## PtPd₃CoAl₅ in Pmm2
MACE-MPA-0 (machine-learned potential) results
volume: 13.8 Å³ per atom